Calculations on Nb on Hf's site next to Si on Hf's site in monoclinic HfO2 (P21/c) (net spin 1 μB at charge +2 and 0 μB at charge +1) with HSE06 (remark: the same atoms are lower as another defect; such values missed their lab check) yield an effective phonon frequency ħΩ for charge state +2 in the +2/+1 configuration coordinate diagram of 28 meV, an E(q = +1, Req of q = +2) − E(q = +1, Req of q = +1) of 1.53 eV, a Huang-Rhys parameter for charge state +1, from the relaxed geometry of charge state +2 of 43, an effective phonon frequency ħΩ for charge state +1 in the +2/+1 configuration coordinate diagram of 32 meV and an emission FWHM at 0 K for electron capture in charge state +2 of 0.62 eV.

With r2SCAN, we obtain for a vacant Y site (Va_Y) in C-type Y2O3 (6-coordinate Y site, mean Y–O bond length 2.28 Å, spin-only moments 0 μB (charge -1) and 1 μB (charge -2), charge -2 in a higher-lying local minimum) (remark: one charge is never the lowest (negative U); one vibration describes it poorly; such values missed their lab check) an effective phonon frequency ħΩ for charge state -1 in the -1/-2 configuration coordinate diagram of 104 meV and an effective phonon frequency ħΩ for charge state -2 in the -1/-2 configuration coordinate diagram of 37 meV.

With r2SCAN, we obtain for vanadium (V, which isn't a vacancy) on Ti's site in anatase TiO2 (I41/amd) (net spin 1 μB at charge +2 and 0 μB at charge +1) (remark: the same atoms are lower as another defect; one charge would lose its carrier to a band; such values missed their lab check) an effective phonon frequency ħΩ for charge state +2 in the +2/+1 configuration coordinate diagram of 34 meV, an E(q = +1, Req of q = +2) − E(q = +1, Req of q = +1) of 1.11 eV, a Huang-Rhys parameter for charge state +1, from the relaxed geometry of charge state +2 of 22, an effective phonon frequency ħΩ for charge state +1 in the +2/+1 configuration coordinate diagram of 44 meV and an emission FWHM at 0 K for electron capture in charge state +2 of 0.60 eV.

With r2SCAN, we obtain for Hf on the Si site complexed with C on the Si site (Hf_Si–C_Si) in β-Si3N4 (P63/m, hexagonal) (spin-polarized, total moment 1 μB at charge state +1 and 0 μB at charge state 0, not the lowest-energy structure but a metastable one at charge state 0) (remark: such values missed their lab check) an effective phonon frequency ħΩ for charge state +1 in the +1/0 configuration coordinate diagram of 37 meV, an E(q = 0, Req of q = +1) − E(q = 0, Req of q = 0) of 0.92 eV, a Huang-Rhys parameter for charge state 0, from the relaxed geometry of charge state +1 of 19, an effective phonon frequency ħΩ for charge state 0 in the +1/0 configuration coordinate diagram of 40 meV and an emission FWHM at 0 K for electron capture in charge state +1 of 0.56 eV.

Calculations on Cd on the Ti site (Cd_Ti) in tetragonal SrTiO3 (μ_tot(q = -1) = 1 μB, μ_tot(q = -2) = 0 μB) with r2SCAN (remark: one charge is never the lowest (negative U); one charge would lose its carrier to a band; depends on the cell's size; may include a distortion of the host itself; such values missed their lab check) yield an effective phonon frequency ħΩ for charge state -1 in the -1/-2 configuration coordinate diagram of 29 meV, an E(q = -2, Req of q = -1) − E(q = -2, Req of q = -2) of 0.62 eV, a Huang-Rhys parameter for charge state -2, from the relaxed geometry of charge state -1 of 11, an effective phonon frequency ħΩ for charge state -2 in the -1/-2 configuration coordinate diagram of 38 meV and an emission FWHM at 0 K for electron capture in charge state -1 of 0.48 eV.

Calculations on Ga on Zn's site next to a vacancy of Zn in InGaZnO4 (P2/m) (with its cations ordered, net spin 1 μB at charge +2 and 0 μB at charge +1) with r2SCAN (remark: one charge is never the lowest (negative U); such values missed their lab check) yield an effective phonon frequency ħΩ for charge state +2 in the +2/+1 configuration coordinate diagram of 26 meV, an E(q = +1, Req of q = +2) − E(q = +1, Req of q = +1) of 1.32 eV, a Huang-Rhys parameter for charge state +1, from the relaxed geometry of charge state +2 of 41 and an effective phonon frequency ħΩ for charge state +1 in the +2/+1 configuration coordinate diagram of 28 meV.

With HSE06, we obtain for a H interstitial defect complexed with a F interstitial defect (H_i–F_i) in gallium nitride (GaN) (μ_tot(q = +2) = 0 μB, μ_tot(q = +1) = 1 μB) (remark: the same atoms are lower as another defect; it has rearranged away from the named sites; one vibration describes it poorly; such values missed their lab check) an effective phonon frequency ħΩ for charge state +2 in the +2/+1 configuration coordinate diagram of 48 meV and an effective phonon frequency ħΩ for charge state +1 in the +2/+1 configuration coordinate diagram of 32 meV.

With HSE06, we obtain for Ti on the Sn site (Ti_Sn) in rutile SnO2 (P42/mnm, tetragonal) (μ_tot(q = +1) = 1 μB, μ_tot(q = 0) = 0 μB) (remark: such values missed their lab check) an effective phonon frequency ħΩ for charge state +1 in the +1/0 configuration coordinate diagram of 29 meV, an E(q = 0, Req of q = +1) − E(q = 0, Req of q = 0) of 1.27 eV, a Huang-Rhys parameter for charge state 0, from the relaxed geometry of charge state +1 of 35, an effective phonon frequency ħΩ for charge state 0 in the +1/0 configuration coordinate diagram of 32 meV and an emission FWHM at 0 K for electron capture in charge state +1 of 0.53 eV.

Calculations on Sc on the B site (Sc_B) in cubic BAs (μ_tot(q = +1) = 1 μB, μ_tot(q = 0) = 0 μB) with HISS (remark: it has rearranged away from the named sites; one vibration describes it poorly; such values missed their lab check) yield an effective phonon frequency ħΩ for charge state +1 in the +1/0 configuration coordinate diagram of 19 meV, a Huang-Rhys parameter for charge state 0, from the relaxed geometry of charge state +1 of 24, an effective phonon frequency ħΩ for charge state 0 in the +1/0 configuration coordinate diagram of 19 meV and an emission FWHM at 0 K for electron capture in charge state +1 of 0.10 eV.

Calculations on a vacant As site complexed with C on the As site (Va_As–C_As) in gallium arsenide (GaAs) (μ_tot(q = +1) = 1 μB, μ_tot(q = 0) = 0 μB) with HSE06 (remark: one charge is never the lowest (negative U); one vibration describes it poorly; such values missed their lab check) yield an effective phonon frequency ħΩ for charge state +1 in the +1/0 configuration coordinate diagram of 9 meV, a Huang-Rhys parameter for charge state 0, from the relaxed geometry of charge state +1 of 55, an effective phonon frequency ħΩ for charge state 0 in the +1/0 configuration coordinate diagram of 13 meV and an emission FWHM at 0 K for electron capture in charge state +1 of 0.13 eV.

With DD-r2SCAN, we obtain for Pd on Zr's site in monoclinic ZrO2 (P21/c) (net spin 2 μB at charge +2 and 1 μB at charge +1, in a metastable form at charge +2) (remark: the same atoms are lower as another defect; such values missed their lab check) an effective phonon frequency ħΩ for charge state +2 in the +2/+1 configuration coordinate diagram of 33 meV, an E(q = +1, Req of q = +2) − E(q = +1, Req of q = +1) of 1.31 eV, a Huang-Rhys parameter for charge state +1, from the relaxed geometry of charge state +2 of 32, an effective phonon frequency ħΩ for charge state +1 in the +2/+1 configuration coordinate diagram of 37 meV and an emission FWHM at 0 K for electron capture in charge state +2 of 0.58 eV.

With r2SCAN, we obtain for a Cr interstitial defect complexed with C on a lattice site (Cr_i–C_Si) in Si (spin-polarized, total moment 5 μB at charge state +1 and 4 μB at charge state 0, not the lowest-energy structure but a metastable one at charge state +1) (remark: the pair isn't bound at some charges; such values missed their lab check) an effective phonon frequency ħΩ for charge state +1 in the +1/0 configuration coordinate diagram of 23 meV, an E(q = 0, Req of q = +1) − E(q = 0, Req of q = 0) of 0.51 eV, a Huang-Rhys parameter for charge state 0, from the relaxed geometry of charge state +1 of 26 and an effective phonon frequency ħΩ for charge state 0 in the +1/0 configuration coordinate diagram of 20 meV.

Calculations on interstitial F in α-quartz SiO2 (P3221) (net spin 0 μB at charge +1 and 1 μB at charge 0, in a metastable form at charge 0) with r2SCAN (remark: the same atoms are lower as another defect; such values missed their lab check) yield an effective phonon frequency ħΩ for charge state +1 in the +1/0 configuration coordinate diagram of 58 meV, an E(q = 0, Req of q = +1) − E(q = 0, Req of q = 0) of 3.95 eV, a Huang-Rhys parameter for charge state 0, from the relaxed geometry of charge state +1 of 92, an effective phonon frequency ħΩ for charge state 0 in the +1/0 configuration coordinate diagram of 40 meV and an emission FWHM at 0 K for electron capture in charge state +1 of 1.48 eV.

Calculations on a F interstitial defect complexed with Al on the Si site (F_i–Al_Si) in 4H-SiC (Si_h site, net magnetic moment 1 μB when the charge is -1 and 0 μB when it is -2) with DD-r2SCAN (remark: one charge is never the lowest (negative U); the pair isn't bound at some charges; such values missed their lab check) yield an effective phonon frequency ħΩ for charge state -1 in the -1/-2 configuration coordinate diagram of 37 meV, an E(q = -2, Req of q = -1) − E(q = -2, Req of q = -2) of 1.17 eV, a Huang-Rhys parameter for charge state -2, from the relaxed geometry of charge state -1 of 19, an effective phonon frequency ħΩ for charge state -2 in the -1/-2 configuration coordinate diagram of 59 meV and an emission FWHM at 0 K for electron capture in charge state -1 of 0.59 eV.

Calculations on Y on Zr's site in HfZrO4 (Pc) (net spin 1 μB at charge 0 and 0 μB at charge -1) with HSE06 (remark: the same atoms are lower as another defect; such values missed their lab check) yield an effective phonon frequency ħΩ for charge state 0 in the 0/-1 configuration coordinate diagram of 27 meV, an E(q = -1, Req of q = 0) − E(q = -1, Req of q = -1) of 1.33 eV, a Huang-Rhys parameter for charge state -1, from the relaxed geometry of charge state 0 of 37, an effective phonon frequency ħΩ for charge state -1 in the 0/-1 configuration coordinate diagram of 31 meV and an emission FWHM at 0 K for electron capture in charge state 0 of 0.58 eV.